First-principles data

Within r²SCAN, La₂Fe₂GeSi (P4mm) is found to have a magnetic moment per atom of 0.00 μB per atom.